Compound & System & Method & Remark & net Ru growth per cycle at 300 °C [atoms/nm²] & net Ru growth per cycle at 400 °C [atoms/nm²] \\
\hline
thermal ALD of Ru on Ru(10-11) from Ru(CH2CHCHCH2)(PhEt), then O2 & doses: 10 Pa for 2 s then 100 Pa for 10 s, with 5 s purges, PhEt: ethylbenzene & a mean-field microkinetic model on r²SCAN+rVV10//rev-vdW-DF2 (worse than guessing on published processes) & this model missed its lab check; the precursor already loosens a ligand as it lands; the model has no sink for the precursor's carbon, so any that stays limits growth; saturation is unsure, as dense layers rebuild the surface; self-limited growth & 1.8 & 2.9 \\